Simulation summary

Q: What does r²SCAN+D3(BJ) give for TiPt4Se10 [P-3m1]?
A: The density of states within about 0.4 eV of the Fermi energy is 0.222 states/eV per atom.